DFT results

compound & symmetry & case & method & result \\
\hline
RhReW$_{2}$ & No. 25 & without spin polarization & r2SCAN & volume 15 Å³/atom \\
Pt$_{2}$HgI$_{6}$ & No. 15 & - & HSE06 & theoretical band gap 2.0 eV \\